orthorhombic Ti4CN3 in #47, (010) plane strained biaxially by -3% by GFN1-xTB (tight binding) -> E_strained − E_unstrained 23.63 meV per atom, average in-plane normal stress (+ tensile, − compressive) -14.37 GPa
monoclinic RuCo2NiSi8 in #8, +4.5% [001]/[010] shear strain by PBEsol (remark: doubtful) -> E_strained − E_unstrained 5.150 meV per atom
monoclinic Nb3WO8 in #12, under uniaxial strain of +1.5% in the [010] direction, other dimensions fixed by PBE -> E_strained − E_unstrained 3.319 meV per atom, σ_uniaxial (tensile > 0) 5.200 GPa
In2Ga3As5 in Imm2, -1.6% biaxial strain in the (001) plane by r²SCAN -> E_strained − E_unstrained 4.239 meV per atom, average in-plane normal stress (+ tensile, − compressive) -1.717 GPa